First-principles data

w-AlN, -1% uniaxial strain along [0001] / GLLB-SC / hole mass (harmonic mean over directions) 0.724 m_e
InB2AlP4 [Amm2, No. 38], +1% uniaxial strain along [001] / AM05 (remark: doubtful: the gap is so narrow that the bands may be inverted) / hole mass (harmonic mean over directions) 0.267 m_e
SiGe5N8 [Pm] / DFT (PBE) (remark: doubtful) / hole mass (harmonic mean over directions) 7.180 m_e
Sn2ZnCdO6 [R3, No. 146], -2.4% biaxial strain in the (0001) plane, other dimensions held / DFT (PBE) / hole mass (harmonic mean over directions) 2.247 m_e / energy relative to the unstrained cell 18.81 meV/atom / mean in-plane stress, positive in tension -10.07 GPa
Ta2O5 [Cmmm, No. 65], -0.5% biaxial strain in the (001) plane / DFT (PBEsol) / hole mass (harmonic mean over directions) 2.147 m_e / energy relative to the unstrained cell 1.477 meV/atom / mean in-plane stress, positive in tension -3.075 GPa
ScNaF4 [P-6, No. 174], +2% biaxial strain in the (11-20) plane, other dimensions held / r2SCAN meta-GGA (remark: doubtful) / hole mass (harmonic mean over directions) 6.100 m_e
InGa3Al2Sb6 [Cm] / r2SCAN meta-GGA / hole mass (harmonic mean over directions) 0.118 m_e
AlBiLaScO6 [R3, No. 146] / DFT (PBE) / hole mass (harmonic mean over directions) 3.618 m_e
W3MoO12 [P4] / r2SCAN meta-GGA (remark: doubtful) / hole mass (harmonic mean over directions) 1.771 m_e
Cr2AgK3O8 [P-3m1, No. 164] / DFT (PBEsol) (remark: doubtful) / hole mass (harmonic mean over directions) 5.110 m_e
Ta2LiKO6 [C2, No. 5], +2% biaxial strain in the (010) plane / DFT (PBEsol) (remark: doubtful) / hole mass (harmonic mean over directions) 1.624 m_e
Ti3HfO8 [Cmmm, No. 65], +1.5% biaxial strain in the (100) plane / GLLB-SC / hole mass (harmonic mean over directions) 2.338 m_e
MoWS4 [P-6m2, No. 187], +3% biaxial strain in the (0001) plane, other dimensions held / optB88-vdW / hole mass (harmonic mean over directions) 0.605 m_e
Sc4In3AlN8 [Pm] / mBJ / hole mass (harmonic mean over directions) 0.583 m_e
GeSi3 [Pmm2, No. 25], at 2 GPa / DFT-LDA / hole mass (harmonic mean over directions) 0.185 m_e
HfZrGe2O8 [I-4], -0.8% biaxial strain in the (001) plane / revTPSS (remark: doubtful) / hole mass (harmonic mean over directions) 1.401 m_e
GeSiN2O [Cc], +2% uniaxial strain along [010] / rVV10 (remark: doubtful) / hole mass (harmonic mean over directions) 4.916 m_e
InScLa2O6 [Fm-3m, No. 225] / DFT (PBEsol) (remark: doubtful) / hole mass (harmonic mean over directions) 0.790 m_e
Li4SrSe2I2 [P4/mmm] / PBE+D3 / hole mass (harmonic mean over directions) 0.654 m_e / shear modulus (Hill average) 11.41 GPa / Young's modulus (Hill average) 29.73 GPa / elastic constant C11 43.07 GPa / elastic constant C12 20.86 GPa
CdZn2Te3 [Cmc2_1, No. 36] / DFT-LDA / hole mass (harmonic mean over directions) 0.177 m_e
Mo2S3Se [P3m1], +1.2% shear strain between [11-20] and [0001] / DFT-LDA / hole mass (harmonic mean over directions) 0.793 m_e / energy relative to the unstrained cell 0.161 meV/atom / shear stress 0.250 GPa
ZrO2 [P42/nmc] / GLLB-SC (remark: doubtful) / hole mass (harmonic mean over directions) 1.712 m_e
GaInZnTe4 [C2, No. 5], +3% biaxial strain in the (001) plane, other dimensions held / r2SCAN meta-GGA / hole mass (harmonic mean over directions) 0.261 m_e / mean in-plane stress, positive in tension 2.026 GPa
Mo2SSe3 [P3m1], +3.6% uniaxial strain along [0001] / DFT-LDA / hole mass (harmonic mean over directions) 1.428 m_e